DFT results

Fe₃DyB₂ (P6/mmm, hexagonal) | hybrid DFT (HSE06) | spin polarization around the Fermi energy: 24.44 % | highest spin magnetic moment among all atomic sites: 4.802 μ_B
Ni₅Cu₅Co₂ (C2/m, monoclinic), biaxially strained by -0.75% in the (001) plane | hybrid DFT (HSE06) | spin polarization around the Fermi energy: -17.00 % | highest spin magnetic moment among all atomic sites: 2.222 μ_B
Pb₂Cu₂Dy (I4/mmm, tetragonal) | BEEF-vdW | spin polarization around the Fermi energy: -75.85 % | highest spin magnetic moment among all atomic sites: 4.352 μ_B
Zn₄NiPt₅ (P4/mmm, tetragonal) | DFT-PBEsol (remark: doubtful) | spin polarization around the Fermi energy: -39.23 %
Zn₆Fe (Fm3̄m, cubic), FM state | DFT (LDA) (remark: doubtful) | spin polarization around the Fermi energy: 10.80 %
V₄O₉ (Pnma, orthorhombic) | TM | spin polarization around the Fermi energy: 78.01 % | highest spin magnetic moment among all atomic sites: 1.133 μ_B
UNi2P2 (I4/mmm), +2.25% uniaxial strain along [110] | DFT-PBEsol | spin polarization around the Fermi energy: 44.69 % | highest spin magnetic moment among all atomic sites: 1.429 μ_B | strain energy per atom: 3.874 meV/atom | uniaxial stress (+ tensile, − compressive): 4.055 GPa
hexagonal Mn3Ge (P63/mmc) | DFT (r2SCAN) (remark: doubtful) | spin polarization around the Fermi energy: -30.18 %
TiScNa₂Se₄ (P2/m, monoclinic) | DFT (r2SCAN) | spin polarization around the Fermi energy: 99.98 % | highest spin magnetic moment among all atomic sites: 0.859 μ_B
VHf₃Te₈ (R3̄m, rhombohedral) | DFT (LDA) | spin polarization around the Fermi energy: 35.22 %
RhCs₂Cl₅ (P4/mmm, tetragonal) | WC (remark: doubtful) | spin polarization around the Fermi energy: -19.31 %
AlCu₄Ni₂ (R3m, rhombohedral), biaxially strained by -2.4% in the (0001) plane | OFR2 (remark: doubtful) | spin polarization around the Fermi energy: -24.75 %